Calculated properties

beta-osmium tetraphosphide, start: r²SCAN; G0W0 from r²SCAN; least direct gap by G0W0 from r2SCAN 2.00 eV; excess of the least direct gap over the band gap by G0W0 from r2SCAN 0.17 eV; vs measured: band gap = 0.6 eV (h, triclinic, powder, 450 to 500 K, thermal gap, twice the resistivity activation energy, resistivity vs temperature)
cadmium carbodiimide (CdCN2) [R-3m], start: r²SCAN; G0W0 from r²SCAN; least direct gap by G0W0 from r2SCAN 4.22 eV; excess of the least direct gap over the band gap by G0W0 from r2SCAN 0.00 eV